We ran EAM (force field) on the (001) surface plane of WMo2 [Fmmm, No. 69] (slab thickness = 6.6 Å) and found that its surface energy γ is 2.06 J/m2.

We ran DFT (PBE) on the (110) surface of Ba2YTaO6 [Fm-3m] (12.0 Å film) and found that its surface energy γ is 1.23 J/m2.

When the (110) surface of HfTiN2 [P4/mmm] (10.9 Å film) is calculated with DFT (PBE) (remark: doubtful: it includes the strain energy of another functional's geometry), the surface energy γ is 1.22 J/m2.

We ran SevenNet-l3i5 (machine-learned potential) on the (001) surface plane of Ti2NbCN2 [Immm, No. 71] (slab thickness = 9.1 Å) and found that its surface energy γ is 2.07 J/m2.

When the (10-10) surface plane of hexagonal CsCdBr3 (slab thickness = 19.8 Å) is calculated with DFT (PBE) (remark: doubtful: it includes the strain energy of another functional's geometry), the surface energy γ is 0.06 J/m2.

We ran DFT (r2SCAN) on the (001) surface plane of LaB12 [Fm-3m, No. 225] (slab thickness = 11.4 Å) (remark: doubtful: it includes the strain energy of another functional's geometry) and found that its surface energy γ is 3.37 J/m2.

We ran DFT (r2SCAN) on the (110) surface plane of chalcopyrite AgGaSe2 (slab thickness = 4.2 Å) and found that its surface energy γ is 0.31 J/m2.

We ran DFT (r2SCAN) on the (110) surface plane of Ni2Si [Fm-3m, No. 225] (slab thickness = 5.6 Å) (remark: doubtful: it includes the strain energy of another functional's geometry) and found that its surface energy γ is 1.72 J/m2.